* 3C-carborundum, carbon vacancy defect, 3C structure, spin-1/2 center with net charge +1 and roughly Cs symmetry: DD-PBE0 on HSE06 geometries sum of C atomic spin populations 0.30 electrons, sum of Si atomic spin populations 0.70 electrons